Computed values

r²SCAN+rVV10 predicts that the reaction Si-O + HCl → Si-Cl + H-O of one molecule with one Si-O bond in Si22C22O33H66 supercell representing low-k OSG (SiCOH) with one terminal methyl per Si (attack on Si bonded to 3 O and 1 C, cleaving one typical 1.61 Å bond to O that bridges 2 Si at 149°) (remark: this method missed its lab check on reaction energies; the glass is a bond-switching model) has a reaction energy relative to the gas-phase molecule and the pristine glass (negative = exothermic) of 0.42 eV.
DFT (r2SCAN) predicts that Ta on Hf's site in monoclinic HfO2 [P21/c] (net spin 1 μB at charge 0 and 2 μB at charge -1) (remark: the host also self-traps holes; such values missed their lab check) has a luminescence band width at 0 K for capture of a hole by the defect with charge -1 of 0.49 eV.
PBEsol on rescaled r²SCAN geometries predicts that the point defect Cl_i in NiAl [Pm-3m, cubic] (in equilibrium with Cl2 at 1 bar, compound phases excluded) (remark: not checked against measurements; the small cell strains the interstitial, raising its energy) has a base-10 logarithm of the solid solubility of chlorine at 100 °C in atoms per matrix atom of -74.4, a base-10 logarithm of the solid solubility of chlorine at 400 °C in atoms per matrix atom of -43.1 and a base-10 logarithm of the solid solubility of chlorine at 800 °C in atoms per matrix atom of -28.5.
vdW-DF2 predicts that Si2H6 adsorbed on the clean RuAl(110) surface (coverage 1.00 per nm², reacted: split into 2 × SiH (on Ru) and 4 × H (on Ru), 4 Si-H and 1 Si-Si bonds opened) (remark: the same calculation in r2SCAN+rVV10 missed its lab check) has a reactive adsorption energy relative to the gas-phase molecule (negative = exothermic) of -3.41 eV.
r²SCAN+rVV10 on r²SCAN geometries predicts that (10-10) cleavage through a layer of substitutional Mg on Al sites in AlN [P6_3mc, hexagonal] (wurtzite, 1.62 Mg atoms/nm² (1 per 4 primitive surface cells), charge-neutral supercell, cleaved across an interlayer spacing of 1.79 Å, both faces terminated by Al and N) (remark: not checked against measurements; may depend on the slab's thickness) has an E_seg per Mg atom (bulk → relaxed cleavage surface, negative values weaken cohesion) of -1.86 eV, a relative change in relaxed work of separation with respect to the pure crystal of -9.2 % and a relaxed cleavage energy (sum over both faces) of 4.76 J/m^2.
RPBE//r²SCAN+rVV10 predicts that the etch step (*O)2SiF2 + H2O(g) → (*O)SiF2(OH) + *OH (H2O breaking the Si-O back bond) on amorphous SiO2 surface with 4.1 OH nm⁻² (initial bond lengths at one Si site: Si–F 1.58 and 1.58 Å, Si–O 1.59 and 1.61 Å, cell area 1.45 nm²) (remark: r2SCAN+rVV10 missed its lab check on barriers; one patch of a glass that a learned potential made; one site of one small amorphous model; the reference surface relaxed to a lower form; the surface is metastable, as it has a lower form) has an intrinsic barrier from the adsorbed state of 0.87 eV, a transition state energy with respect to the separated reactants of 0.99 eV, a reverse barrier of 0.87 eV and an overall barrier height, max(E_j − E_i) for state j after state i of 0.99 eV.
HSE06 on r²SCAN geometries gives an interstitial Na impurity in hydrogenated silicon nitride dielectric (amorphous SiN:H, [H] = 20 at.%) (E_F = E_CBM − E_g/2) (remark: not checked against measurements; the glass is a bond-switching model; the guest binds to a flaw of the glass in some cells) a most stable charge state of 1 e.
hybrid DFT (HSE06) gives a vacancy of Si next to interstitial H in 3C-SiC [F-43m] (3C polytype, charge 0, spin 3/2, about C3v symmetry, nucleus: Si with 4 C at 1.85 to 1.90 Å, 1.85 Å from the atom with the most spin, mean of 3 alike) (remark: a state with opposed spins is lower; not HSE06's ground state) a net unpaired spin inside the atomic Voronoi polyhedron of 0.010 electrons, an integrated s spin density inside the atomic PAW sphere of -0.004 electrons, a PAW-sphere p spin population of the atom of -0.008 electrons and an atomic d spin population ρ_d (PAW sphere) of 0.012 electrons.
HSE06 on r²SCAN+rVV10 geometries gives the 180° domain wall on the (100) plane in tetragonal BaTiO3 (ε_xx = ε_yy = -3%, polar axis along z) (remark: not checked against measurements) a calculated band gap (of a single domain, on the supercell's k-mesh) of 3.47 eV, a calculated band gap (with the walls, on the supercell's k-mesh) of 3.45 eV, a ΔE_v (relative to single domain) of 0.00 eV and a CBM relative to the single-domain CBM of -0.02 eV.
TASK on r²SCAN geometries predicts that the (111) CTB in BAs [F-43m, cubic] (rotation-type twin, equibiaxial in-plane tensile strain of 2%, twin-to-twin separation 36 Å) (remark: not checked against measurements; a shift away from the gap comes only from the repetition) has a calculated narrowing of the energy gap E_g of -0.037 eV, a valence-band offset relative to the perfect crystal (positive when the edge is higher) of -0.010 eV and an E_CBM − E_CBM(perfect crystal) of 0.027 eV.
r²SCAN + T-matrix and Boltzmann transport gives the point defect Si_i in BN [F-43m, cubic] (charge state q = 0) (remark: this method missed its lab check) a lattice contribution to the thermal conductivity at 300 K with 1 × 10¹⁷ defects per cm³ of 810 W/(m·K), a lattice thermal conductivity (LTC) with 1 × 10^18 defects/cm^3 at T = 300 K of 775 W/(m·K), a κ_L at 300 K with 1 × 10¹⁹ defects/cm³ of 577 W/(m·K) and a lattice thermal conductivity κ_L (300 K, 1e20 defects/cm³) of 234 W/(m·K).
DFT (r2SCAN) gives the (111) CTB in Rh [Fm-3m, cubic] (ε_⊥ = +3% (tension positive), energies as enthalpies at the resulting constant normal stress) (remark: not checked against measurements) a fault energy per unit area of 108 mJ/m².
ωB97M-V//ωB97X-D3(BJ) gives the gas-phase ligand exchange Cu(acac)2 + SiH3N(CH3)2 → Cu(N(CH3)2)(acac) + SiH3OC(CH3)(CHC(CH3)(O)) (acac: acetylacetonate) (remark: not checked against measurements) a ΔH_r(T = 298 K) of 95.1 kJ/mol, a reaction Gibbs energy Δ_rG at 100 °C and 1 bar of 87.8 kJ/mol, a reaction Gibbs energy Δ_rG at 200 °C and 1 bar of 86.1 kJ/mol, a reaction Gibbs energy Δ_rG at 300 °C and 1 bar of 84.4 kJ/mol and a reaction Gibbs energy Δ_rG at 400 °C and 1 bar of 82.8 kJ/mol.
DFT (PBEsol) predicts that Al–Ti co-doped polar o-phase ZrO2 (Pca2_1) with Al on 12.5% and Ti on 6.25% of cation sites, compensated by vacancies on 3.12% of O sites (stress-free cell, one SQS of composition Zr26Al4Ti2O62, uniform +P to -P reversal, polar ↔ spacer layers) (remark: the same calculation in r2SCAN+rVV10 missed its lab check; real films switch at far lower fields) has an intrinsic coercive field for forward switching, from the steepest slope of the energy path of 7.6 MV/cm and an intrinsic coercive field from the maximum slope of the switching path, backward of 7.0 MV/cm.
DFT (r2SCAN) predicts that an O atom (bonded to 1 Ga and 2 Zn; 3.66 Å from the defect) at an O vacancy (charge +2; the missing O was bonded to 1 In, 1 Ga and 2 Zn; nearest metals Ga at 1.9 Å, In at 2.1 Å, Zn at 2.5 Å, Zn at 2.5 Å and In at 3.7 Å) in melt-quenched amorphous InGaZnO4 (quench rate 3 K/ps) (remark: such values missed their lab check; a learned potential made the glass) has a ¹⁷O quadrupolar coupling constant C_Q of 5.22 MHz and a quadrupolar asymmetry of 0.42.
rev-vdW-DF2 gives the reaction SiF3CH3* → CH3* + SiF3* on Si-terminated NiSi2(111) (remark: not checked against measurements) a Δ_rE for separately adsorbed species of -0.52 eV.
harmonic transition-state theory on r²SCAN+rVV10//rev-vdW-DF2 gives CH3C(O)CHC(CH2)O* → CH3CCHC(CH2)O* + O* on the Sc/Si-terminated ScSi(010) surface (lattice constants c < a < b) (remark: the same calculation in rev-vdW-DF2 missed its lab check on barriers; the program warned about an electronic state; the surface itself rearranges) a log10(k_f/s⁻¹) at 200 °C of -2.8, a log10(k_f/s⁻¹) at 300 °C of -0.2, a log10(k_f/s⁻¹) at 400 °C of 1.7 and a log₁₀(k_−1/s⁻¹), reverse step, per site with θ = 1 for each reacting adsorbate, T = 300 °C of 0.5.
scalar-relativistic r²SCAN predicts that the isolated neutral He–Pb diatomic system (lead projectile, helium target at rest, energies in the laboratory system, classical scattering by the repulsive branch of the lowest state identified) (remark: not checked against measurements) has a nuclear stopping cross-section ε_n at an incident energy of 5277 eV of 388 eV Å², a nuclear stopping cross-section ε_n at an incident energy of 15830 eV of 593 eV Å², a nuclear stopping cross-section ε_n at an incident energy of 52766 eV of 842 eV Å² and a nuclear stopping cross-section ε_n at an incident energy of 158299 eV of 1000 eV Å².
DFT (r2SCAN) predicts that the Σ59 (553)[1-10] symmetric tilt grain boundary in diamond-cubic Ge (remark: not checked against measurements; may depend on the cell's size) has a grain boundary energy of 0.361 J/m^2 and a BFV (boundary free volume per unit area) of 0.07 angstrom.
r²SCAN+rVV10 + harmonic transition-state theory on rescaled r²SCAN geometries and vibrations predicts that F migration by the interstitial mechanism in TiAlN2 [I41/amd] (at rest F takes a site of N and pushes that atom out, in the fastest direction, along [001]) (remark: not checked against measurements; most of the impurity would be trapped at vacancies, so a measured diffusivity would be lower; reaching this path from the most stable site may cost more) has a log10 of the diffusion coefficient in m²/s at 100 °C of -19.3, a log10 of the diffusion coefficient in m²/s at 400 °C of -13.8, a log10 of the diffusion coefficient in m²/s at 800 °C of -11.2, an effective activation energy of diffusivity, −k_B d(ln D)/d(1/T), at 400 °C of 0.92 eV and a log10 of the diffusion pre-exponential factor D_0 (m²/s) at 400 °C of -6.9.
rev-vdW-DF2 on r²SCAN+rVV10 geometries gives one Cu atom on free-standing pristine monolayer 1H-MoS2, at 6% biaxial tension (remark: the same calculation in r2SCAN+rVV10 missed its lab check) a −ΔE_ads at the most stable site, relative to the free atom of 1.97 eV and an energy at the penetration transition state, referenced to the free atom of 0.20 eV.
r²SCAN+rVV10 predicts that H-capped Si0.5Ge0.5(100)-(2×1) (one H per dimer atom) after uptake of 1.6 HF per nm² (1.23 nm^2 surface supercell) (remark: a rebuilt layer, which a real surface needn't reach; from a provisional projection; one random arrangement of the alloy) has a mean ICOHP per H–Si bond, added H with 1 Si neighbours of -5.99 eV and a mean hydrogen–silicon bond order (ICOBI) for added hydrogen bound to 1 Si of 0.94.
rev-vdW-DF2//r²SCAN+rVV10 predicts that the reaction N-H* + MoOF4 → N-MoOF3* + HF on amorphous Si3N4 with 4.3 NH2 and 4.3 NH per nm² (1.16 nm² cell) (remark: r2SCAN+rVV10 missed its lab check on barriers; an electron probably moves on adsorption; its edge-sharing tetrahedra may be unusually reactive; one patch of a glass that a learned potential made; the slab has a lower form) has a transition-state energy relative to the adsorbed state of 0.75 eV.
DFT (r2SCAN) predicts that near-interface V_N, SiO2 on the polar faces of GaN (depth 5.9 Å in GaN, interface 2 = N-polar (000-1) GaN meeting SiO2, 4 Ga nearest neighbours) (remark: one site in one model; the same calculation in HSE06 missed its lab check) has an effective U for charge state +1 of 2.48 eV and an effective U for charge state 0 of 0.16 eV.
ωB97M-V//r²SCAN+rVV10 gives Ti(NMe2)4 adsorbed on hydroxylated monoclinic ZrO2(-111), with 4.5 bridging OH per nm² (coverage 0.75 per nm², intact) (remark: not checked against measurements; a bond of the surface opens) a binding energy to the surface (negative if bound) of -1.80 eV.
LAK on r²SCAN geometries predicts that an O atom (bonded to 3 In and 1 Zn; 2.55 Å from the defect) at an O vacancy holding two H (charge 0; as two H on metals; the missing O was bonded to 2 In and 2 Ga; nearest metals Ga at 1.7 Å, Ga at 2.2 Å, In at 2.4 Å, In at 2.4 Å and Zn at 3.6 Å) in amorphous 4:2:3 indium-gallium-zinc oxide (remark: such values missed their lab check; a learned potential made the glass) has a ¹⁷O quadrupolar coupling constant C_Q of 2.40 MHz.
optB88-vdW//r²SCAN+rVV10 predicts that MoF6 adsorbed on clean (0001) facet of Co (simulation cell cross-section 0.84 nm²) (remark: not checked against measurements) has an E_ads of the molecule (negative = bound) of -1.43 eV.
harmonic transition-state theory on rev-vdW-DF2 predicts that SiBrN(CH3)2* → N(CH3)2* + SiBr* on the Si-terminated (10-11) surface of hexagonal MoSi2 (remark: this method missed its lab check on barriers; the saddle has no imaginary mode on a rigid slab; the surface itself rearranges) has a log10(k_f/s⁻¹) at 200 °C of 8.4, a log10(k_f/s⁻¹) at 300 °C of 9.3, a log10(k_f/s⁻¹) at 400 °C of 9.9 and a log₁₀(k_−1/s⁻¹), reverse step, per site with θ = 1 for each reacting adsorbate, T = 300 °C of 8.1.
RPBE//r²SCAN+rVV10 gives the reaction Hhfac → hfac* + H* (by O-H scission; Hhfac = hexafluoroacetylacetone (enol)) on clean (110) facet of Mo (simulation cell cross-section 1.12 nm²) (remark: r2SCAN+rVV10 missed its lab check on barriers; a lower path may exist) a transition-state energy relative to the adsorbed state of 0.82 eV and an E_TS relative to the separated reactants of -0.23 eV.
transition-state theory on r²SCAN+rVV10 (no better than guessing on published processes) gives the initial uptake of tricarbonyl(trimethylenemethane)ruthenium with no inhibitor on wurtzite CoO(0001) with 5.7 bridging OH per nm² (a model of cobalt's native oxide) versus amorphous SiO2 with 4.1 OH per nm² (at 10 Pa precursor) (remark: this method missed its lab check on sticking probabilities; first steps on ideal surfaces, not a film's selectivity; one patch of a glass that a learned potential made; the limits are for a further step that takes 1 s or no time; the reference surface relaxed to a lower form; the slab has a lower form; this approach missed its lab check on selectivity; uptake on oxidised Co is rough) a lower bound on log10 of the oxidized Co:SiO2 uptake-rate ratio at 150 °C of -3.9, a lower bound on log10 of the oxidized Co:SiO2 uptake-rate ratio at 250 °C of -4.3, a lower bound on log10 of the oxidized Co:SiO2 uptake-rate ratio at 350 °C of -2.9, an upper limit of log10 of the uptake rate on oxidised Co over that on SiO2 at 150 °C of -0.3, an upper limit of log10 of the uptake rate on oxidised Co over that on SiO2 at 250 °C of 1.4 and an upper limit of log10 of the uptake rate on oxidised Co over that on SiO2 at 350 °C of 3.4.
rev-vdW-DF2//r²SCAN+rVV10 gives CoCp(CO)2 adsorbed on bare rutile SnO2(110) (coverage 0.78 per nm², intact) (remark: not checked against measurements; depends on the slab's thickness) a binding energy to the surface (negative if bound) of -1.47 eV.
harmonic transition-state theory on RPBE//rev-vdW-DF2 gives the reaction Ru(C6H6)(chd)* → Ru(cyclo[CH2CHCHCHCHCH])(C6H6)* + H* on Ru(10-15) (chd: 1,3-cyclohexadiene) (remark: DFT didn't follow the whole path) a log10(k_f/s⁻¹) at 200 °C of 6.7, a log10(k_f/s⁻¹) at 300 °C of 7.7, a log10(k_f/s⁻¹) at 400 °C of 8.4, a log₁₀(k_−1/s⁻¹), reverse step, per site with θ = 1 for each reacting adsorbate, T = 300 °C of -10.6 and a reactive sticking coefficient at 300 °C (log10) of -1.1.